With DFT (PBEsol), we obtain for Sc4CSeS2 (I4/mmm) (remark: doubtful: the cell and its end members may not have kept one structure) an energy of mixing from Sc4CS3 and Sc4CSe3 in the I4/mmm structure of 2.541 meV/atom.